Simulation summary

1. 2H-aluminium nitride, Pt_Al defect, S = 3/2 center, net charge 0, symmetry ~C3v: PBEsol on HSE06 geometries total spin-up minus spin-down population of the Al atoms 0.21 electrons, total spin-up minus spin-down population of the N atoms 1.42 electrons, total spin-up minus spin-down population of the Pt atoms 1.37 electrons
2. alpha-Al2O3 (space group R-3c), S on O's site, charge +1, spin 1/2, about C2 symmetry: PBEsol on HSE06 geometries (remark: this charge is never the stable one) total spin-up minus spin-down population of the Al atoms 0.04 electrons, total spin-up minus spin-down population of the O atoms 0.42 electrons, total spin-up minus spin-down population of the S atoms 0.54 electrons